1. CrB-type YSi: DFT-r2SCAN (remark: metallic, and in good metals electrons carry most of the heat) electronic thermal conductivity by Wiedemann Franz at 300 K 31 W/(m K), bulk over shear modulus 1.33, longitudinal sound speed 6.46 km/s, transverse sound speed 3.96 km/s, mean sound speed 4.37 km/s, Debye temperature 466 K, minimum lattice thermal conductivity 1.0 W/(m K)